First-principles data

AgInSn(11-20) surface (space group P3m1, No. 156), 8.4 Å thick film | LDA (remark: doubtful) | electronic density of states near the Fermi level (within about 0.2 eV) 0.477 states/eV per atom
CoNiGe<sub>2</sub>(010) surface (space group Pmc2<sub>1</sub>, No. 26), 11.7 Å thick film | LDA | electronic density of states near the Fermi level (within about 0.2 eV) 0.387 states/eV per atom
TiTaCN(11-20) surface (space group R3m, No. 160), 9.2 Å thick film | r²SCAN | electronic density of states near the Fermi level (within about 0.2 eV) 0.321 states/eV per atom
nickel carbide(10-10) surface (space group R-3c, No. 167), 5.2 Å thick film | PBEsol (remark: doubtful) | electronic density of states near the Fermi level (within about 0.2 eV) 0.648 states/eV per atom
CoPd<sub>2</sub>Ni<sub>2</sub>(110) surface (space group I4mm, No. 107), 7.4 Å thick film | PBEsol | electronic density of states near the Fermi level (within about 0.2 eV) 1.453 states/eV per atom | spin polarisation near the Fermi level -78.32 % | largest single-site spin moment (m<sub>max</sub>) 2.028 μ_B
hcp Fe (space group P63/mmc), (0001) surface, 7.6 Å film | PBE (remark: doubtful) | electronic density of states near the Fermi level (within about 0.2 eV) 1.788 states/eV per atom
4H-silver(0001) surface, 4.8 Å thick film | WC (remark: doubtful) | electronic density of states near the Fermi level (within about 0.2 eV) 0.301 states/eV per atom
BeNi (space group Pm-3m, No. 221) | r2SCAN+rVV10 | electronic density of states near the Fermi level (within about 0.2 eV) 0.464 states/eV per atom | average band velocity magnitude at E<sub>F</sub> 4.333 10⁵ m/s
alpha-tungsten(111) surface, 3.6 Å thick film | WC | electronic density of states near the Fermi level (within about 0.2 eV) 1.763 states/eV per atom
NiIn<sub>2</sub>(101) surface (space group I4/mcm, No. 140), 6.3 Å thick film | r²SCAN (remark: doubtful) | electronic density of states near the Fermi level (within about 0.2 eV) 0.588 states/eV per atom
TaRu(11-20) surface (space group R-3m, No. 166), 8.7 Å thick film | r²SCAN | electronic density of states near the Fermi level (within about 0.2 eV) 0.977 states/eV per atom
HfSn<sub>2</sub>, (0001) thin film, approx. thickness 13 Å, Pb instead of the outermost Sn | r²SCAN | electronic density of states near the Fermi level (within about 0.2 eV) 0.615 states/eV per atom
WMoSi4 (space group C2/m), (100) surface, 15.8 Å film | WC | electronic density of states near the Fermi level (within about 0.2 eV) 0.318 states/eV per atom
TiGeSi(010) surface (space group C2/c, No. 15), 12.5 Å thick film | LDA | electronic density of states near the Fermi level (within about 0.2 eV) 0.505 states/eV per atom
TiTaSi4 (space group Amm2) | PBE | electronic density of states near the Fermi level (within about 0.2 eV) 0.457 states/eV per atom
Hf<sub>3</sub>CoPd<sub>2</sub>Ge<sub>3</sub>(010) surface (space group Amm2, No. 38), 11.8 Å thick film | LDA | electronic density of states near the Fermi level (within about 0.2 eV) 0.517 states/eV per atom
CoNiGeSi(001) surface (space group P2<sub>1</sub>, No. 4), 4.5 Å thick film | PBEsol | electronic density of states near the Fermi level (within about 0.2 eV) 0.728 states/eV per atom
SrNi2Ge2 (space group I4/mmm), (100) surface, 8.3 Å film | vdW-DF-C09 | electronic density of states near the Fermi level (within about 0.2 eV) 0.565 states/eV per atom
NaTl-type LiCd(111) surface (space group Fd-3m, No. 227), 11.6 Å thick film | WC | electronic density of states near the Fermi level (within about 0.2 eV) 0.405 states/eV per atom
L10 NiZn(110) surface, 9.6 Å thick film | WC | electronic density of states near the Fermi level (within about 0.2 eV) 0.409 states/eV per atom
CoRuAl<sub>2</sub>(110) surface (space group P4/mmm, No. 123), 8.2 Å thick film | PBEsol | electronic density of states near the Fermi level (within about 0.2 eV) 0.951 states/eV per atom
CdPb (space group R-3m), (11-20) surface, 8.5 Å film | PBEsol | electronic density of states near the Fermi level (within about 0.2 eV) 0.557 states/eV per atom
WPtNi(010) surface (space group Imm2, No. 44), 5.6 Å thick film | PBE | electronic density of states near the Fermi level (within about 0.2 eV) 1.462 states/eV per atom
LiAgH<sub>3</sub>(11-20) surface (space group R3c, No. 161), 5.0 Å thick film | PBE | electronic density of states near the Fermi level (within about 0.2 eV) 0.045 states/eV per atom
Na<sub>2</sub>Au (space group I4/mcm, No. 140) | LDA | electronic density of states near the Fermi level (within about 0.2 eV) 0.288 states/eV per atom
NbSe2 (space group P63/mmc) | LDA | electronic density of states near the Fermi level (within about 0.2 eV) 0.853 states/eV per atom
Ru<sub>2</sub>ZnSi(110) surface (space group P4/mmm, No. 123), 8.2 Å thick film | PBEsol | electronic density of states near the Fermi level (within about 0.2 eV) 1.039 states/eV per atom
Fe<sub>2</sub>CoPd (space group P4/mmm, No. 123) | r²SCAN | electronic density of states near the Fermi level (within about 0.2 eV) 0.398 states/eV per atom | average band velocity magnitude at E<sub>F</sub> 5.212 10⁵ m/s | spin polarisation near the Fermi level -40.94 % | largest single-site spin moment (m<sub>max</sub>) 3.179 μ_B
PbGeCTe (space group R3m, No. 160), ultrathin sheet, 3-layer | rev-vdW-DF2 | electronic density of states near the Fermi level (within about 0.2 eV) 0.242 states/eV per atom
BaRhAgAs<sub>2</sub>(100) surface (space group I-4m2, No. 119), 6.7 Å thick film | PBEsol | electronic density of states near the Fermi level (within about 0.2 eV) 0.456 states/eV per atom
B2 NiMn (space group Pm-3m) | rev-vdW-DF2 | electronic density of states near the Fermi level (within about 0.2 eV) 0.781 states/eV per atom | average band velocity magnitude at E<sub>F</sub> 3.520 10⁵ m/s | spin polarisation near the Fermi level -62.31 % | largest single-site spin moment (m<sub>max</sub>) 3.468 μ_B
PtCoAl(100) surface (space group I4mm, No. 107), 5.5 Å thick film | LDA | electronic density of states near the Fermi level (within about 0.2 eV) 1.057 states/eV per atom | spin polarisation near the Fermi level -57.19 % | largest single-site spin moment (m<sub>max</sub>) 1.573 μ_B